DFT results

SevenNet-0 (machine-learned potential) run on NbCoPb (F-43m) finished: polycrystalline longitudinal elastic wave velocity vl = 4.106 km/s, isotropic aggregate VS = 1.563 km/s, Debye characteristic temperature from elastic data = 199.8 K
PET-OMat-S (machine-learned potential) run on SnGe2Si2 (P1) finished: polycrystalline longitudinal elastic wave velocity vl = 5.141 km/s, isotropic aggregate VS = 3.067 km/s, Debye characteristic temperature from elastic data = 347.8 K
DFT (PBEsol) run on Ta5VFeIr (Pmm2) finished: polycrystalline longitudinal elastic wave velocity vl = 5.027 km/s, isotropic aggregate VS = 2.715 km/s, Debye characteristic temperature from elastic data = 359.9 K
DFT (PBEsol) run on Ga3Al2NP4 (Cm) finished: polycrystalline longitudinal elastic wave velocity vl = 6.750 km/s, isotropic aggregate VS = 3.833 km/s, Debye characteristic temperature from elastic data = 483.3 K
DFT (PBEsol) run on FeNi5 (Cmmm) finished: polycrystalline longitudinal elastic wave velocity vl = 6.371 km/s, isotropic aggregate VS = 3.461 km/s, Debye characteristic temperature from elastic data = 524.6 K
DFT (r2SCAN) run on FePtNi4 (P2/m) finished: polycrystalline longitudinal elastic wave velocity vl = 5.524 km/s, isotropic aggregate VS = 2.952 km/s, Debye characteristic temperature from elastic data = 432.7 K
DFT (PBEsol) run on rock-salt lead(II) telluride (Fm-3m) finished: polycrystalline longitudinal elastic wave velocity vl = 3.126 km/s, isotropic aggregate VS = 1.811 km/s, Debye characteristic temperature from elastic data = 185.7 K; vs experimental value: longitudinal speed of sound = 2900 m/s (NaCl type), transverse speed of sound = 1610 m/s (rock-salt, ultrasonic), Debye temperature = 125 K (cubic, single crystal)
DFT (r2SCAN) run on rock-salt BaTe (Fm-3m) finished: polycrystalline longitudinal elastic wave velocity vl = 3.308 km/s, isotropic aggregate VS = 1.898 km/s, Debye characteristic temperature from elastic data = 177.7 K
PET-OMAD-S (machine-learned potential) run on Ir6Al2B (Fm-3m) finished: polycrystalline longitudinal elastic wave velocity vl = 4.985 km/s, isotropic aggregate VS = 2.514 km/s, Debye characteristic temperature from elastic data = 353.2 K
MACE-MPA-0 (machine-learned potential) run on NaBa4Ta3O12 (Im-3m) finished: polycrystalline longitudinal elastic wave velocity vl = 5.512 km/s, isotropic aggregate VS = 3.238 km/s, Debye characteristic temperature from elastic data = 436.0 K
DFT (PBEsol) run on Ti4NbW3Cu4 (I4mm) finished: polycrystalline longitudinal elastic wave velocity vl = 5.213 km/s, isotropic aggregate VS = 2.639 km/s, Debye characteristic temperature from elastic data = 361.2 K
DFT (PBEsol) run on Nb2Rh2AsP (P2_1/m) finished: polycrystalline longitudinal elastic wave velocity vl = 6.108 km/s, isotropic aggregate VS = 3.029 km/s, Debye characteristic temperature from elastic data = 414.8 K
DFT-LDA run on Na3TeF (Pm-3m) finished: polycrystalline longitudinal elastic wave velocity vl = 4.337 km/s, isotropic aggregate VS = 2.572 km/s, Debye characteristic temperature from elastic data = 317.7 K
DFT (PBEsol) run on Mn2FeCo (I-4m2) (remark: doubtful) finished: polycrystalline longitudinal elastic wave velocity vl = 6.903 km/s, isotropic aggregate VS = 4.178 km/s, Debye characteristic temperature from elastic data = 630.1 K
DFT (PBEsol) run on ordered Ta0.5Nb0.5W2 (P-1) finished: polycrystalline longitudinal elastic wave velocity vl = 5.092 km/s, isotropic aggregate VS = 2.701 km/s, Debye characteristic temperature from elastic data = 355.1 K
PET-OMat-S (machine-learned potential) run on AuInSn (F-43m) finished: polycrystalline longitudinal elastic wave velocity vl = 2.752 km/s, isotropic aggregate VS = 1.263 km/s, Debye characteristic temperature from elastic data = 143.9 K
DFT (PBEsol) run on B4PAs2Sb (Cm) finished: polycrystalline longitudinal elastic wave velocity vl = 7.620 km/s, isotropic aggregate VS = 4.865 km/s, Debye characteristic temperature from elastic data = 660.7 K
DFT (PBEsol) run on Cr3Fe (R-3m) finished: polycrystalline longitudinal elastic wave velocity vl = 7.322 km/s, isotropic aggregate VS = 3.924 km/s, Debye characteristic temperature from elastic data = 586.8 K
DFT (PBEsol) run on Cr3Ru (P4/mmm) finished: polycrystalline longitudinal elastic wave velocity vl = 7.049 km/s, isotropic aggregate VS = 3.776 km/s, Debye characteristic temperature from elastic data = 551.3 K
PET-OMAD-S (machine-learned potential) run on CaLaZnIn (F-43m) finished: polycrystalline longitudinal elastic wave velocity vl = 3.599 km/s, isotropic aggregate VS = 1.891 km/s, Debye characteristic temperature from elastic data = 210.9 K
GFN1-xTB (tight binding) run on Al3BAs3P (Cm) finished: polycrystalline longitudinal elastic wave velocity vl = 5.913 km/s, isotropic aggregate VS = 3.172 km/s, Debye characteristic temperature from elastic data = 394.4 K
DFT (PBEsol) run on ordered Ba0.25Sr0.75Po (Pm-3m) finished: polycrystalline longitudinal elastic wave velocity vl = 2.918 km/s, isotropic aggregate VS = 1.669 km/s, Debye characteristic temperature from elastic data = 161.2 K
DFT (PBEsol) run on Hf4Zr2AlAs2 (Amm2) finished: polycrystalline longitudinal elastic wave velocity vl = 4.690 km/s, isotropic aggregate VS = 2.596 km/s, Debye characteristic temperature from elastic data = 321.0 K
DFT (PBEsol) run on Y4InSeS2 (I-4m2) finished: polycrystalline longitudinal elastic wave velocity vl = 5.044 km/s, isotropic aggregate VS = 2.866 km/s, Debye characteristic temperature from elastic data = 332.8 K